am-InGaZnO4, O atom (bonded to 1 In, 1 Ga and 1 Zn; 2.23 Å from the defect) at an O vacancy holding one H (charge -1; as H on metal; the missing O was bonded to 1 In, 1 Ga and 1 Zn; nearest metals Ga at 1.4 Å, In at 1.7 Å, Zn at 2.2 Å, Zn at 3.3 Å and In at 3.5 Å); HSE06 on r2SCAN geometries (remark: such values missed their lab check; a learned potential made the glass; metals trap two of the electrons, and in HSE06 such forms are almost never as stable as charge +1); electric quadrupole coupling constant C_Q of the O-17 nucleus: 5.72 MHz